Computed values

The band of the O-C stretch of CH3 bonded to O (one mode per cell) at the reacting site after the step N-H* + Hf(MeCp)2Me(OMe) → N-Hf(MeCp)2(OMe)* + CH4 on β-Si3N4(0001) (NH2: 6.0 nm⁻², NH: 6.0 nm⁻²) (cell area 1.5 nm²) was studied in DFT-PBEsol (remark: such values missed their lab check in r2SCAN+rVV10; the product may have lower forms), where its wave number (harmonic) equals 1153 cm⁻¹.
Within rev-vdW-DF2, the band of the rock of SiH3 bonded to C (mixed with the motion of the slab's own bonds; the higher in wavenumber of 2 such; one mode per cell) at the reacting site after the step SiH4(g) → SiH3* + H* (at two bonded surface atoms (bare Si and bare C)) on otherwise hydrogen-covered (11-20) face of 4H-SiC (cell area 1.1 nm²) (remark: the product may have lower forms) is found to have a wave number (harmonic) of 633 cm⁻¹.